When Ti6Al3C2N (Cm) is calculated with PBEsol, the energy of formation is -0.93 eV per atom.

When ZnLi2SiS4 (Pmn21) is calculated with PBEsol, the energy of formation is -1.04 eV per atom.

When SrCo2GeP (I4mm) is calculated with r2SCAN, the energy of formation is -0.61 eV per atom.

When LaNiAuGa (R3m) is calculated with r²SCAN+rVV10, the energy of formation is -0.57 eV per atom.

When CdZn2SSe2 (Imm2) is calculated with PET-OMat-S+D3(BJ) (machine-learned potential), the energy of formation is -0.67 eV per atom.

When InGeSn4Te6 (C2/m) is calculated with r²SCAN+SOC (remark: doubtful: it includes the strain energy of another functional's geometry), the energy of formation is -0.22 eV per atom.

When RbMgAsBrCl5 (P1) is calculated with LDA, the energy of formation is -1.52 eV per atom.

We ran PBEsol on Y2SnSe4 (C2/m) and found that its energy of formation is -1.43 eV per atom.

When Sr4Br3ClI4 (P1) is calculated with rVV10, the energy of formation is -2.26 eV per atom.

When LaTiPt2Ga (I-4m2) is calculated with r²SCAN+SOC, the energy of formation is -1.04 eV per atom.

We ran LDA on Cs3LaSc2S6 (Cm) and found that its energy of formation is -1.89 eV per atom.

When Rb2AgNbO4 (I-4) is calculated with SCAN+rVV10, the energy of formation is -2.08 eV per atom.

When KAlC2O6 (R-3) is calculated with WC (remark: doubtful: it includes the strain energy of another functional's geometry), the energy of formation is -2.00 eV per atom.

When HfZrAsP (P63mc) is calculated with r2SCAN, the energy of formation is -1.44 eV per atom.

We ran PBEsol on Mg3ZnO4 (P-6m2) and found that its energy of formation is -2.40 eV per atom.

When Ba4AsBr2Cl3 (Imm2) is calculated with AM05, the energy of formation is -2.28 eV per atom.

We ran r2SCAN on InGaB2Sb4 (Amm2) and found that its energy of formation is 0.27 eV per atom.

We ran vdW-DF-cx on Nb6RhPt (Pm-3) and found that its energy of formation is -0.34 eV per atom.

We ran PBEsol on Mg2CdZn3O6 (P3m1) and found that its energy of formation is -1.76 eV per atom.

When Tl3BiTe4 (I4/mmm) is calculated with WC (remark: doubtful: it includes the strain energy of another functional's geometry), the energy of formation is -0.17 eV per atom.

When Sn2SiGe2 (Imm2) is calculated with LDA (remark: doubtful: it includes the strain energy of another functional's geometry), the energy of formation is 0.09 eV per atom.

When Mg3La (Fm-3m) is calculated with vdW-DF, the energy of formation is -0.13 eV per atom. When it is measured, the formation enthalpy is -53.6 kJ/mol, or -0.139 eV/atom.

We ran SCAN on KNaCdSnS4 (I-4) and found that its energy of formation is -0.98 eV per atom.

We ran vdW-DF3-opt1 on Sr2AuAs (R3m) and found that its energy of formation is -0.91 eV per atom.

When Ba2TiOS3 (Immm) is calculated with r²SCAN+D3(BJ), the energy of formation is -2.47 eV per atom.

When LiPd2Cu9 (P-3m1) is calculated with mBEEF, the energy of formation is -0.11 eV per atom.

We ran PBEsol on MoGaO4 (I41md) and found that its energy of formation is -1.88 eV per atom.

When AgAu2TeSe3Br (Cm) is calculated with HSE06 (remark: doubtful: it relaxed to a cell whose proportions differ from the given one's by over 8%), the energy of formation is -0.09 eV per atom.

When In3Ga2AsSb4 (R3m) is calculated with r2SCAN, the energy of formation is -0.25 eV per atom.

We ran SevenNet-l3i5 (machine-learned potential) on Pb3S2Se (P4/mmm) and found that its energy of formation is -0.54 eV per atom.

When AgYZn4 (P6/mmm) is calculated with PBEsol, the energy of formation is -0.27 eV per atom.

When AlGa3P2Sb2 (C2) is calculated with LDA (remark: doubtful: it includes the strain energy of another functional's geometry), the energy of formation is -0.26 eV per atom.